{"compound": "Hf1 O4 Si1", "space_group": "I41/amd", "system": "lanthanum-on-hafnium substitution complexed with a hydrogen interstitial (La_Hf–H_i), charge +2, spin 1, about C1 symmetry, nucleus: H with 1 O at 0.99 Å and 1 La at 2.65 Å, part of the defect, 6.68 Å from the atom with the most spin", "method": "r2SCAN on HSE06 geometries", "remark": "the defect's images may have set the spin's place", "isotropic ¹H hyperfine coupling a [MHz]": -0.05, "axial ¹H hyperfine coupling b (A∥ = a + 2b) [MHz]": 0.17, "net spin on the atom (in its Voronoi cell) [electrons]": 0.000}